Simulation summary

At the r2SCAN molecular dynamics level, one impact of a neutral 25 eV Ar atom on amorphous SiO2 with 4.1 Si-CH3 per nm² (incident along the normal, aimed at a point 0.1 Å from the highest Si atom, on a line that passes 1.28 Å from H 1.7 Å above the top and 1.40 Å from C 0.8 Å above the top, slab at 0 K, depths below the host's highest atom, negative above it) (remark: the total energy wasn't well conserved; one trajectory, not a mean; a learned potential made the glass) shows a ΔE$_{pot}$(t = 1.2 fs) of -0.01 eV, a ΔE$_{pot}$(t = 7.1 fs) of 0.07 eV, a ΔE$_{pot}$(t = 13 fs) of 0.61 eV, a ΔE$_{pot}$(t = 19.1 fs) of 2.09 eV, a ΔE$_{pot}$(t = 25.5 fs) of 4.16 eV and a ΔE$_{pot}$(t = 34.3 fs) of 11.06 eV.
According to r2SCAN molecular dynamics, the recoil ejection of Si from the surface of H/Si(111) with one H atop every surface Si atom (kick along the outward normal to the Si atom, which has 4 Si-Si bonds to the surface and lies 2.26 Å below the highest atom, 1.15 nm² cell at 0 K, one trajectory after a recoil of 13.28 eV) has a ΔE$_{pot}$(t = 5.74 fs) of 1.23 eV, a ΔE$_{pot}$(t = 11.88 fs) of 2.59 eV, a ΔE$_{pot}$(t = 17.35 fs) of 3.11 eV, a ΔE$_{pot}$(t = 24.35 fs) of 4.29 eV, a ΔE$_{pot}$(t = 30.72 fs) of 5.86 eV and a ΔE$_{pot}$(t = 39.22 fs) of 7.38 eV.